First-principles data

Formula; Symmetry; Case; Method; Remark; Result
Au4 In2 Sb1 Sn1; I4/mmm; Bi incorporated on the Sn sublattice, 1/4 substitution; r²SCAN; doubtful; substitutional energy 0.28 eV
Al2 Ni1 Pt3; C2/m; Ag incorporated on the Pt sublattice (next to 6 Al, 2 Ni and 4 Pt), 1/18 substitution; HSE; -; substitutional energy 1.71 eV
ordered Rb0.5Li0.5Br; Immm; -; HSE; -; "calculated width of the largest electronic gap close to EF 5.409 eV; calculated E_gap (HOMO-LUMO) 5.409 eV"
Nb4 Pd1 Ta5; P4/mmm; -; rev-vdW-DF2; doubtful: it includes the strain energy of another functional's geometry; formation enthalpy -0.06 eV per atom
Cu1 Ir1 Rh1 Si1; F-43m; neutral Cu on the Rh site, 32-atom host supercell, chemical potentials taken from the elemental phases; r²SCAN; -; energy of formation 0.90 eV
ordered Zr0.5Ti0.5Sb; P21; neutral Zr on the Sb site (next to 6 Sb, 3 Ti and 4 Zr), 32-atom host supercell, chemical potentials taken from the elemental phases; r²SCAN; -; energy of formation 1.41 eV
Zr2VCo2Cu; C2/m; -; HSE12s; -; calculated bandgap 0.00 eV
CaLaIrCu; Amm2; (010) surface, 10.1 Å film; r²SCAN; -; density of electronic states g(E) within roughly 0.2 eV on either side of the Fermi level 0.637 states/eV per atom